First-principles data

Calculations on diffusion of interstitial zinc in Nb (space group No. 229) with r²SCAN (remark: not checked against measurements; activation energies built on it missed their lab check) yield a migration barrier in all three dimensions of 0.13 eV. With RPBE on r²SCAN geometries, we obtain for vacancy-mediated migration of tin in ScAl (space group No. 221) (on the Al sublattice, in a pair with one Al vacancy) (remark: not checked against measurements; the whole cell distorts, so it may depend on the cell's size; an upper bound; activation energies built on it missed their lab check) a migration barrier in all three dimensions of 2.37 eV and a maximum saddle-point energy of the dopant-moving jumps, with the lowest dopant–vacancy pair as zero of 2.14 eV. Calculations on diffusion of interstitial gold in zinc blende ZnS (path: the lowest for long-range travel, charge +1) with GGA-PBEsol (remark: not checked against measurements) yield an E_mig of 0.61 eV, an activation volume for migration (positive when the barrier increases with pressure) of -4.9 Å³, a lowest slope of migration energy vs. tensile biaxial strain in the (001) plane among hop orientations of 8 meV/%, a biaxial strain sensitivity of the activation energy for migration, (001) plane, tension positive, signed maximum over orientations of 24 meV/%, a lowest (signed) strain coefficient of the migration energy among orientations, under uniaxial tension along [110] of -34 meV/% and a highest change in migration barrier per unit tensile strain over all orientations, uniaxial stress along [110] of 43 meV/%. Calculations on diffusion of interstitial osmium in TiSi2 (space group No. 63) (a < c < b) with r²SCAN (remark: not checked against measurements) yield a migration energy along [100] of 3.43 eV, an upper-bound migration barrier for diffusion in the (010) plane of 3.62 eV, an Em (3D), upper bound of 4.83 eV and a solution energy at the highest saddle point, relative to bulk Os of 4.91 eV.